With PBEsol, we obtain for the Au3Zr2 (1 1 2) surface [#129] a work function of 3.93 eV.
With r2SCAN, we obtain for the Pt2Hf2Mg (1 0 0) surface [#127] a work function of 4.22 eV.